DFT results

Crystal; Symmetry; Functional; Magnetic moment [μB per atom]
Ti2V2Rh; I4/mmm, tetragonal; DFT-r2SCAN; 0.00
CrN; I4/m; DFT-r2SCAN; 0.00
Hf5VN6; C2/m, monoclinic; DFT-r2SCAN; 0.00
LiIrF5; C2/c; DFT-r2SCAN; 0.00